calcite-type ScBO₃
functional: diffusion Monte Carlo on cohesion (with LDA's fixed nodes, against r2SCAN)
change in cohesive energy on going from DFT to diffusion QMC: -0.04 eV per atom

Sr3Sb2O6 (space group P-1)
functional: diffusion Monte Carlo on cohesion (with LDA's fixed nodes, against r2SCAN)
change in cohesive energy on going from DFT to diffusion QMC: -0.03 eV per atom

rhombohedral MgAl₁₀O₁₆ (space group R3m)
functional: diffusion Monte Carlo on cohesion (with LDA's fixed nodes, against r2SCAN)
change in cohesive energy on going from DFT to diffusion QMC: 0.00 eV per atom

As2Se5 (space group Fdd2)
functional: diffusion Monte Carlo on cohesion (with LDA's fixed nodes, against r2SCAN+rVV10)
change in cohesive energy on going from DFT to diffusion QMC: -0.18 eV per atom

rhombohedral Ba₉Y₂Si₆O₂₄ (space group R-3)
functional: diffusion Monte Carlo on cohesion (with LDA's fixed nodes, against r2SCAN+rVV10)
change in cohesive energy on going from DFT to diffusion QMC: -0.13 eV per atom

wadsleyite (Mg₂SiO₄)
functional: diffusion Monte Carlo on cohesion (with LDA's fixed nodes, against r2SCAN)
change in cohesive energy on going from DFT to diffusion QMC: -0.03 eV per atom

orthorhombic BaSCl (space group Immm)
functional: diffusion Monte Carlo on cohesion (with LDA's fixed nodes, against r2SCAN+rVV10)
change in cohesive energy on going from DFT to diffusion QMC: -0.13 eV per atom

orthorhombic Rb₂S₅ (space group P2₁2₁2₁)
functional: diffusion Monte Carlo on cohesion (with LDA's fixed nodes, against r2SCAN)
change in cohesive energy on going from DFT to diffusion QMC: -0.06 eV per atom

RbScHBP2O9 (space group P-1)
functional: diffusion Monte Carlo on cohesion (with LDA's fixed nodes, against r2SCAN)
change in cohesive energy on going from DFT to diffusion QMC: -0.03 eV per atom

hexagonal RbSrBO₃ (space group P6₃/mmc)
functional: diffusion Monte Carlo on cohesion (with LDA's fixed nodes, against r2SCAN)
change in cohesive energy on going from DFT to diffusion QMC: -0.08 eV per atom

SbSiTe3 (space group R-3)
functional: diffusion Monte Carlo on cohesion (with LDA's fixed nodes, against r2SCAN)
change in cohesive energy on going from DFT to diffusion QMC: 0.03 eV per atom

tetragonal Sr₂OTe (space group P4/nmm)
functional: diffusion Monte Carlo on cohesion (with LDA's fixed nodes, against r2SCAN+rVV10)
change in cohesive energy on going from DFT to diffusion QMC: -0.27 eV per atom

α-Ca₂SiO₄ (space group P-3m1)
functional: diffusion Monte Carlo on cohesion (with LDA's fixed nodes, against r2SCAN)
change in cohesive energy on going from DFT to diffusion QMC: -0.04 eV per atom

tetragonal Al₂SiTe (space group I-42d)
functional: diffusion Monte Carlo on cohesion (with LDA's fixed nodes, against r2SCAN)
change in cohesive energy on going from DFT to diffusion QMC: 0.02 eV per atom

monoclinic K₆Si₂OS₆ (space group P2₁/c)
functional: diffusion Monte Carlo on cohesion (with LDA's fixed nodes, against r2SCAN)
change in cohesive energy on going from DFT to diffusion QMC: 0.02 eV per atom

triclinic Li₂Ca₄Si₄O₁₃ (space group P-1)
functional: diffusion Monte Carlo on cohesion (with LDA's fixed nodes, against r2SCAN)
change in cohesive energy on going from DFT to diffusion QMC: 0.01 eV per atom

SbO(PO4) (space group C2/c)
functional: diffusion Monte Carlo on cohesion (with LDA's fixed nodes, against r2SCAN)
change in cohesive energy on going from DFT to diffusion QMC: 0.07 eV per atom

monoclinic (NH₄)₂(HSO₄)(H₂PO₄) (space group P2₁)
functional: diffusion Monte Carlo on cohesion (with LDA's fixed nodes, against r2SCAN+rVV10)
change in cohesive energy on going from DFT to diffusion QMC: -0.04 eV per atom

orthorhombic Al₅As₃Se₃ (space group Pmm2)
functional: diffusion Monte Carlo on cohesion (with LDA's fixed nodes, against r2SCAN+rVV10)
change in cohesive energy on going from DFT to diffusion QMC: -0.11 eV per atom

monoclinic NaAl₃Si₃O₁₁ (space group Cc)
functional: diffusion Monte Carlo on cohesion (with LDA's fixed nodes, against r2SCAN)
change in cohesive energy on going from DFT to diffusion QMC: -0.01 eV per atom

A-type Y₂O₃ (space group P-3m1)
functional: diffusion Monte Carlo on cohesion (with LDA's fixed nodes, against r2SCAN)
change in cohesive energy on going from DFT to diffusion QMC: 0.04 eV per atom

orthorhombic KClO₂ (space group Cmcm)
functional: diffusion Monte Carlo on cohesion (with LDA's fixed nodes, against r2SCAN)
change in cohesive energy on going from DFT to diffusion QMC: -0.15 eV per atom

triclinic (C₄H₄N₂)(C₂I₂) (space group P-1)
functional: diffusion Monte Carlo on cohesion (with LDA's fixed nodes, against r2SCAN+rVV10)
change in cohesive energy on going from DFT to diffusion QMC: -0.03 eV per atom

zinc-blende BP (space group F-43m)
functional: diffusion Monte Carlo on cohesion (with LDA's fixed nodes, against r2SCAN)
change in cohesive energy on going from DFT to diffusion QMC: -0.08 eV per atom

orthorhombic NaB₃H₈ (space group Pmn2₁)
functional: diffusion Monte Carlo on cohesion (with LDA's fixed nodes, against r2SCAN+rVV10)
change in cohesive energy on going from DFT to diffusion QMC: -0.05 eV per atom

cubic Ba₂MgTeO₆ (space group Fm-3m)
functional: diffusion Monte Carlo on cohesion (with LDA's fixed nodes, against r2SCAN)
change in cohesive energy on going from DFT to diffusion QMC: -0.25 eV per atom

BeSiP2 (space group I-42d)
functional: diffusion Monte Carlo on cohesion (with LDA's fixed nodes, against r2SCAN)
change in cohesive energy on going from DFT to diffusion QMC: -0.10 eV per atom

hexagonal KCa(CO₃)F (space group P-6m2)
functional: diffusion Monte Carlo on cohesion (with LDA's fixed nodes, against r2SCAN)
change in cohesive energy on going from DFT to diffusion QMC: -0.08 eV per atom

rhombohedral TeO₃ (space group R-3c)
functional: diffusion Monte Carlo on cohesion (with LDA's fixed nodes, against r2SCAN)
change in cohesive energy on going from DFT to diffusion QMC: -0.41 eV per atom

triclinic Li₄P₂O₇ (space group P-1)
functional: diffusion Monte Carlo on cohesion (with LDA's fixed nodes, against r2SCAN)
change in cohesive energy on going from DFT to diffusion QMC: 0.02 eV per atom

double perovskite Ca₂ScSbO₆
functional: diffusion Monte Carlo on cohesion (with LDA's fixed nodes, against r2SCAN)
change in cohesive energy on going from DFT to diffusion QMC: 0.02 eV per atom

triclinic Li₃BP₂O₈ (space group P-1)
functional: diffusion Monte Carlo on cohesion (with LDA's fixed nodes, against r2SCAN)
change in cohesive energy on going from DFT to diffusion QMC: -0.03 eV per atom